Calculated properties

At the HSE06 hybrid DFT level, stannite SnCdCu2Te4 (remark: doubtful) shows a calculated maximum bandgap in the neighbourhood of the Fermi energy of 0.749 eV.

At the AM05 level, a neutral vacant O site (site 2 of 8) in Sn5Cd4GeO16 (space group P-1) (52-atom cell) shows a calculated maximum bandgap in the neighbourhood of the Fermi energy of 1.426 eV and a calculated electronic gap between occupied and empty levels of 1.426 eV.

At the HSE06 hybrid DFT level, a Hg substitutional on Ga (site 1 of 4) in AlGa4InP6 (space group C2) (1 in 12) shows a calculated maximum bandgap in the neighbourhood of the Fermi energy of 1.798 eV and a calculated electronic gap between occupied and empty levels of 0.000 eV.

At the HSE06 hybrid DFT level, Pb4SSeTe2 (space group P2/m) shows a calculated maximum bandgap in the neighbourhood of the Fermi energy of 1.007 eV and a calculated electronic gap between occupied and empty levels of 1.007 eV.

According to r2SCAN meta-GGA, a neutral P vacancy (next to 3 Ca and 4 Mg) in CaMg5P4 (space group P-3m1) (40-atom cell) (remark: doubtful) has a calculated maximum bandgap in the neighbourhood of the Fermi energy of 0.816 eV.

According to HSE06 hybrid DFT, TcKO3 (space group P2_1/m) has a calculated maximum bandgap in the neighbourhood of the Fermi energy of 2.565 eV and a calculated electronic gap between occupied and empty levels of 2.565 eV.

According to r²SCAN+D3(BJ)-ATM, In2Sc2Y3N7 (space group R3m) has a calculated maximum bandgap in the neighbourhood of the Fermi energy of 1.253 eV and a calculated electronic gap between occupied and empty levels of 1.253 eV.

According to PBE0-1/3+SOC, LuPdAs (space group P31m) (remark: doubtful) has a calculated maximum bandgap in the neighbourhood of the Fermi energy of 1.135 eV and a calculated electronic gap between occupied and empty levels of 1.135 eV.

According to r2SCAN meta-GGA, I substituting for Te (next to 6 Li and 3 Na) in NaLiTe (space group P-62m) (1 in 9) has a calculated maximum bandgap in the neighbourhood of the Fermi energy of 2.579 eV and a calculated electronic gap between occupied and empty levels of 0.000 eV.

At the r2SCAN meta-GGA level, a neutral vacant La site in FeLa2BaS5 (space group I4/mcm) (36-atom cell) shows a calculated maximum bandgap in the neighbourhood of the Fermi energy of 0.329 eV and a calculated electronic gap between occupied and empty levels of 0.000 eV.

According to CAM-B3LYP, a Br substitutional on Li in FeLa2LiO6 (space group R-3) (1 in 4) (remark: not the ground state; doubtful) has a calculated maximum bandgap in the neighbourhood of the Fermi energy of 4.628 eV.

According to HSE06 hybrid DFT, CdTlF2Cl (space group P4mm) has a calculated maximum bandgap in the neighbourhood of the Fermi energy of 3.651 eV and a calculated electronic gap between occupied and empty levels of 3.651 eV.